B2 YAu by DFT-PBE → density 10.15 g/cm³, mean distance to the nearest neighbour 3.120 Å, lattice constant a 3.603 Å, mean distance from the Au site to its 8 nearest neighbours 3.120 Å [measured: a = 3.559 Å (CsCl type, 298 K)]
zinc-blende carborundum by r2SCAN+D3(BJ) → calculated band gap 1.74 eV [measured: band gap = 2.4 eV (3C, 300 K)]